Calculated properties

Q: What does DFT-r2SCAN give for the tetragonal ZrZn6Ba6S14 (110) surface (I4/mcm, No. 140)?
A: The surface formation energy is 0.57 J/m².

Task: estimate the DFT-r2SCAN result for the tetragonal CaSiAs2 (103) surface (I-42d, No. 122).
Answer: surface formation energy 0.71 J/m²

Q: What does DFT-PBEsol give for the (213) surface of TiTaAl2 (I4/mmm)?
A: The surface formation energy is 2.24 J/m².

Task: estimate the DFT-r2SCAN result for the monoclinic Al9Co3Sc2 (30-1) surface (C2/c, No. 15) (no spin).
Answer: surface formation energy 1.81 J/m²

Task: estimate the DFT-r2SCAN result for the monoclinic HgAg2GeSeS3 (010) surface (Cm, No. 8).
Answer: surface formation energy 0.34 J/m²

Task: estimate the DFT-r2SCAN result for the orthorhombic W2CrN3 (010) surface (Cmcm, No. 63).
Answer: surface formation energy 2.20 J/m²

Task: estimate the DFT-r2SCAN result for the hexagonal Sn3Mg2O8 (10-12) surface (P63mc, No. 186) (remark: may be polar).
Answer: surface formation energy 1.35 J/m²

Task: estimate the DFT-PBEsol result for the tetragonal AlLaSrGeO6 (001) surface (P4mm, No. 99) (remark: may be polar).
Answer: surface formation energy 1.40 J/m²

Task: estimate the DFT-r2SCAN result for the (11-22) surface of Nb5N6 (P63/mcm).
Answer: surface formation energy 2.15 J/m²

Q: What does DFT-r2SCAN give for the hexagonal KB4CN3 (0001) surface (P63/mmc, No. 194)?
A: The surface formation energy is 0.36 J/m².

Task: estimate the DFT-r2SCAN result for the (100) surface of TiV2Mn2 (I4/mmm).
Answer: surface formation energy 2.18 J/m²

Q: What does r²SCAN+rVV10 give for the (10-17) surface of BaCa4Te5 (R-3m)?
A: The surface formation energy is 0.54 J/m².